Simulation summary

Calculations on L10 VPt (-1% uniaxial deformation along [001]) with MEAM (force field) yield an E_strain of 2.714 meV atom⁻¹ and a uniaxial stress (+ tensile, − compressive) of -6.474 GPa.
Calculations on ordered Ga0.75Al0.25N (I-42m, #121) (+2.4% (001) biaxial strain) with GFN1-xTB (tight binding) yield an E_strain of 6.573 meV atom⁻¹ and an average in-plane stress (tensile positive) of 3.362 GPa.
With optB88-vdW, we obtain for HfZrS2Se2 (Cm, #8) (+3% uniaxial deformation along [010]) an E_strain of 7.761 meV atom⁻¹ and a uniaxial stress (+ tensile, − compressive) of 3.395 GPa.
With DFT-PBEsol, we obtain for InAl2P3 (P3m1) (+1% biaxial strain in the (0001) plane) an E_strain of 2.195 meV atom⁻¹ and an average in-plane stress (tensile positive) of 1.629 GPa.
With DFT (r2SCAN), we obtain for Ga9NAs8 (P31m, #157) (+2.4% (10-10) biaxial strain) an E_strain of 12.29 meV atom⁻¹ and an average in-plane stress (tensile positive) of 3.806 GPa.
Calculations on rock-salt BaO (Fm-3m, #225) (+2.4% biaxial (001) strain at constant perpendicular cell length) with optB88-vdW yield an E_strain of 12.63 meV atom⁻¹ and an average in-plane stress (tensile positive) of 3.613 GPa.
With DFT (r2SCAN), we obtain for wolframite-type MgWO4 (P2/c) (-2% biaxial strain in the (001) plane) an E_strain of 7.796 meV atom⁻¹ and an average in-plane stress (tensile positive) of -5.921 GPa.
Calculations on open-framework Si (Si24) (Cmcm) (+1.6% uniaxial strain along [010], other dimensions held) with DFT (LDA) yield an E_strain of 3.337 meV atom⁻¹ and a uniaxial stress (+ tensile, − compressive) of 3.116 GPa.
Calculations on MgGa2Se3Te (P1, #1) (+1.5% uniaxial deformation along [010]) with DFT-PBEsol yield an E_strain of 0.574 meV atom⁻¹ and a uniaxial stress (+ tensile, − compressive) of 0.466 GPa.
Calculations on PbSe2 (I4/mcm) (+0.75% uniaxial strain along [100]) with sX-LDA yield an E_strain of 0.138 meV atom⁻¹ and a uniaxial stress (+ tensile, − compressive) of 0.242 GPa.
With DFT (r2SCAN), we obtain for Hg2Zn3S2Te3 (R3m, #160) (strained +4.5% in shear between [1-100] and [11-20]) an E_strain of 3.537 meV atom⁻¹ and a shear component of the stress tensor of 0.936 GPa.
With DFT (LDA), we obtain for Cu2ZnZrSe4 (I-42m, #121) (strained +1.5% in shear between [001] and [100]) an E_strain of 0.173 meV atom⁻¹ and a shear component of the stress tensor of 0.167 GPa.
Calculations on Ga2AlP2As (Imm2, #44) (+3% (010) biaxial strain) with GFN1-xTB (tight binding) yield an E_strain of 16.12 meV atom⁻¹ and an average in-plane stress (tensile positive) of 3.724 GPa.
With rev-vdW-DF2, we obtain for ordered Ge0.5Si0.5C (P-6m2, #187) (+1% uniaxial deformation along [1-100]) an E_strain of 1.936 meV atom⁻¹ and a uniaxial stress (+ tensile, − compressive) of 4.153 GPa.
Calculations on Al3P2As (Imm2, #44) (+0.8% (001) biaxial strain) with DFT (LDA) yield an E_strain of 0.956 meV atom⁻¹ and an average in-plane stress (tensile positive) of 0.959 GPa.
Calculations on AuPS2 (Pm, #6) (+2% biaxial (100) strain at constant perpendicular cell length) with r²SCAN+D4 yield an E_strain of 7.292 meV atom⁻¹ and an average in-plane stress (tensile positive) of 2.518 GPa.
Calculations on KMgCuS2 (P2/c, #13) (strained +1.5% in shear between [001] and [010]) with DFT (r2SCAN) yield an E_strain of 0.275 meV atom⁻¹ and a shear component of the stress tensor of 0.249 GPa.
Calculations on W2SnS3Se3 (Cm, #8) (+0.8% (001) biaxial strain) with r²SCAN+D3(BJ) yield an E_strain of 1.557 meV atom⁻¹ and an average in-plane stress (tensile positive) of 1.462 GPa.
Calculations on Li3YSc2S3Te3 (P31m, #157) (+1.6% (10-10) biaxial strain) with DFT (r2SCAN) yield an E_strain of 3.346 meV atom⁻¹ and an average in-plane stress (tensile positive) of 1.329 GPa.
With PET-MAD-S 1.6 (machine-learned potential), we obtain for SrPdF6 (Fm-3m, #225) (+3% (001) biaxial strain) an E_strain of 13.39 meV atom⁻¹ and an average in-plane stress (tensile positive) of 3.265 GPa.
With DFT (r2SCAN), we obtain for CuInSe2 (P-4m2, #115) (+3% (001) biaxial strain) an E_strain of 8.184 meV atom⁻¹ and an average in-plane stress (tensile positive) of 1.819 GPa.
Calculations on ilmenite LiNbO3 (-2% (11-20) biaxial strain) with DFT-PBEsol yield an E_strain of 4.413 meV atom⁻¹ and an average in-plane stress (tensile positive) of -3.309 GPa.
Calculations on Ba3In2O6 (I4/mmm, #139) (+1% uniaxial deformation along [110]) with MACE-MPA-0 (machine-learned potential) yield an E_strain of 0.801 meV atom⁻¹ and a uniaxial stress (+ tensile, − compressive) of 1.409 GPa.
With PET-MAD-S 1.6 (machine-learned potential), we obtain for ordered Ta5Mo0.5W0.5 (C2/m, #12) (+1.5% (001) biaxial strain) an E_strain of 4.964 meV atom⁻¹ and an average in-plane stress (tensile positive) of 2.997 GPa.
With DFT (r2SCAN), we obtain for BaCaNi (P21/m) (+1% uniaxial strain along [100]) an E_strain of 0.111 meV atom⁻¹ and a uniaxial stress (+ tensile, − compressive) of 0.089 GPa.
Calculations on alpha-Ti (P63/mmc, #194) (-2.4% [1-100] uniaxial strain, lateral dimensions fixed) with MEAM (force field) yield an E_strain of 5.650 meV atom⁻¹ and a uniaxial stress (+ tensile, − compressive) of -4.391 GPa.
With PET-MAD-S 1.6 (machine-learned potential), we obtain for Co2HfSi2 (I4/mmm, #139) (+1.5% (100) biaxial strain) an E_strain of 5.857 meV atom⁻¹ and an average in-plane stress (tensile positive) of 4.659 GPa.
With DFT-PBEsol, we obtain for AlAs (strained +1.5% in shear between [001] and [110]) an E_strain of 0.826 meV atom⁻¹ and a shear component of the stress tensor of 0.772 GPa.
With r²SCAN+D3(BJ), we obtain for SrBi2O4 (C2/m) (+2% uniaxial strain along [001]) an E_strain of 0.561 meV atom⁻¹ and a uniaxial stress (+ tensile, − compressive) of 0.468 GPa.
Calculations on Ag2Ga2S3Te (C2, #5) (+1.5% biaxial (010) strain at constant perpendicular cell length) with DFT-PBEsol yield an E_strain of 4.286 meV atom⁻¹ and an average in-plane stress (tensile positive) of 1.934 GPa.
Calculations on Ga7AlN5As3 (P3m1, #156) (-4.5% (0001) biaxial strain) with SevenNet-0 (machine-learned potential) yield an E_strain of 18.71 meV atom⁻¹ and an average in-plane stress (tensile positive) of -4.007 GPa.
With rVV10, we obtain for ordered Bi2Se0.5Te2.5 (R-3m, #166) (+1.6% [1-100] uniaxial strain, lateral dimensions fixed) an E_strain of 1.900 meV atom⁻¹ and a uniaxial stress (+ tensile, − compressive) of 1.069 GPa.